DFT results

Mg2SSe [P3m1], (11-20) surface, 8.3 Å film
functional: DFT-PBE
surface energy per unit area: 0.45 J/m2